DFT results

formula; system; theory; remark; Al 2p3/2 binding energy (referenced to the vacuum level of the adsorbate-free surface, calibrated to one measured line) [eV]
hydroxylated α-Al2O3(0001) slab carrying 15.3 bridging OH groups per square nanometer of surface; "surface Al atom (bonded to 5 O; 1.4 Å below the adsorbate-free surface's top heavy atom) beside intact adsorbed MoOCl4, coverage 0.73 per nm²"; HSE06 ΔSCF on r2SCAN+rVV10 geometries; "its lab check passed, but had no case like this; its calibration, in a metal, may not carry over; a bond of the surface opens"; 77.89